Calculated properties

Boltzmann equation in PET-MAD, on a structure that the potential relaxed and DFT didn't gives Ca2CuIn2As3 (P-6m2) (temperature: 300) a mean phonon thermal conductivity κ_ph at 300 K from the Peierls-Boltzmann equation with a learned interatomic potential of 3.12 W/mK, a highest principal lattice thermal conductivity at 300 K from the Peierls–Boltzmann equation with a machine-learned force field of 3.67 W/mK, a lowest principal lattice thermal conductivity (LTC) at 300 K from a phonon BTE calculation with a machine learning potential (MLP) of 2.04 W/mK, a ratio of largest to smallest principal lattice thermal conductivity at 300 K from the phonon Boltzmann equation with a machine-learnt potential of 1.80, an average lattice thermal conductivity without isotope scattering at 300 K from the Boltzmann transport equation with a machine-learned interatomic potential of 3.14 W/mK and an average fractional linewidth Γ/ω at T = 300 K from the phonon BTE with an ML potential of 1.4 %.
r2SCAN gives BeWN2 (P63mc, no. 186) a high-frequency dielectric constant ε_∞ (r2SCAN) of 10.28.